DFT results

Task: estimate the r²SCAN result for H|Ge5|F at +1% strain with 6×10¹² holes per cm².
Answer: Stark shift of the gap -112 meV

Task: estimate the Quantum ESPRESSO (PBE, charged gate) result for H|Ge5|CH3 at −2.5% strain with 12×10¹² electrons per cm².
Answer: Stark shift of the gap -36 meV, gate voltage 1.98 V and capacitance-equivalent thickness 1.69 nm